Calculated properties

GGA-PBE run on TiSiC2 (space group P3m1), neutral C vacancy (site 8 of 8), 48-atom cell finished: calculated gap between filled and empty levels = 0.000 eV
PBE+D3(BJ) run on ZrTiS4 (space group P-3m1), Ga_{Ti} defect, 1 of 4 replaced finished: calculated gap between filled and empty levels = 0.000 eV
SCAN run on Ga2AlAs2Sb (space group P3m1), Pb substituting for Ga (next to 1 As and 3 Sb), 1 in 8 finished: calculated gap between filled and empty levels = 0.000 eV
r2SCAN+rVV10 run on SnGeSi10 (space group Cm), P substituting for Si (site 1 of 10), 1 in 30 finished: calculated gap between filled and empty levels = 0.000 eV
r²SCAN run on C40 CrSi2 (space group P6222), neutral Cr_{Si} defect, calculated in a cell of 27 atoms finished: calculated gap between filled and empty levels = 0.000 eV
HSE06@PBE run on InGaSeTe (space group R3m), under +1% of biaxial strain in the (0001) plane (on the ordered crystal's own axes) finished: calculated gap between filled and empty levels = 0.182 eV
r2SCAN+rVV10 run on Sn2Si3Ge5 (space group Cm), neutral V_{Si} defect (site 1 of 2), calculated in a cell of 30 atoms finished: calculated gap between filled and empty levels = 0.000 eV
HSE run on PbTiO3 (space group Cmm2), N substituting for O (2-fold site), under -2.4% of biaxial strain in the (110) plane, 1 in 24 finished: calculated gap between filled and empty levels = 1.349 eV, net spin moment of the cell = 1 μB, largest spin moment on one atom = 0.589 μB
r2SCAN+D3(BJ) run on In2AlSb3 (space group P3m1), Ge substituting for In (site 2 of 2), 25% Ge finished: calculated gap between filled and empty levels = 0.000 eV
GGA-PBEsol run on SnSi3Ge4 (space group Amm2), neutral Sn_{i} defect, calculated in a cell of 32 atoms finished: calculated gap between filled and empty levels = 0.000 eV
AM05 run on InGa2As3 (space group P3m1), neutral As_{Ga} defect (site 2 of 2), calculated in a cell of 24 atoms finished: calculated gap between filled and empty levels = 0.000 eV
GGA-PBEsol run on In4GaP5 (space group Cm), neutral In-on-P antisite (site 1 of 5), 30-atom cell finished: calculated gap between filled and empty levels = 0.000 eV
GGA-PBEsol run on Si8C5Ge3 (space group P-4), Sb_{Ge} defect (site 1 of 2), 1 of 6 replaced finished: calculated gap between filled and empty levels = 0.000 eV
PBE+U run on In2CS (space group P3m1), under +1% of biaxial strain in the (0001) plane (on the ordered crystal's own axes) finished: calculated gap between filled and empty levels = 0.000 eV
GGA-PBEsol run on C54 RuAl2, neutral V_{Ru} defect, calculated in a cell of 24 atoms finished: calculated gap between filled and empty levels = 0.000 eV
r2SCANh run on KFeSe2 (space group C2/c), neutral Fe vacancy, 32-atom cell finished: calculated gap between filled and empty levels = 0.762 eV, net spin moment of the cell = 2 μB, largest spin moment on one atom = 3.542 μB
B3LYP run on B1 BaS, neutral Ba_{i} defect, calculated in a cell of 32 atoms finished: calculated gap between filled and empty levels = 0.000 eV, net spin moment of the cell = 2 μB, largest spin moment on one atom = 0.050 μB
DFT-LDA run on Cd2HgZnS4 (space group P3m1), As substituting for S (next to 3 Cd and 1 Hg), 25% As finished: calculated gap between filled and empty levels = 0.000 eV
r²SCAN run on ScAl3C3 (space group P63/mmc), neutral V_{Al} defect (3-fold site), calculated in a cell of 42 atoms (remark: doubtful: the moment doesn't fit the electron count, so bands are partly filled on this k-mesh) finished: calculated gap between filled and empty levels = 0.000 eV
r²SCAN run on Hg2Zn4Se5Te (space group P3m1), Tl_{Hg} defect (next to 4 Se), x_Tl = 25% (remark: doubtful: the moment doesn't fit the electron count, so bands are partly filled on this k-mesh) finished: calculated gap between filled and empty levels = 0.000 eV
PBE+D3 run on Al3GaAs4 (space group P-43m), neutral Ga_{i} defect, calculated in a cell of 32 atoms finished: calculated gap between filled and empty levels = 0.000 eV
PBE+D3(BJ) run on WMoP2Cl2 (space group P3m1), neutral V_{Cl} defect (next to 3 W), biaxial ε∥ = +2.25% on (0001), 24 atoms/cell finished: calculated gap between filled and empty levels = 0.000 eV
B3LYP run on 2H-MoSe2, Sb_{Mo} defect, 1-in-8 doping, with +3% equibiaxial strain parallel to (0001) (remark: doubtful: the step to a band edge, which was taken from another method's bands, may not hold here) finished: calculated gap between filled and empty levels = 0.000 eV
r2SCAN+rVV10 run on Mo2S3Te (space group P3m1), neutral V_{S} defect (site 2 of 3), calculated in a cell of 24 atoms finished: calculated gap between filled and empty levels = 0.000 eV